According to GFN1-xTB (tight binding), monoclinic Pb₄MgSe₃Te₂ (space group Cm) has a lowest optical phonon at the zone centre (negative if imaginary) of -68.68 cm⁻¹.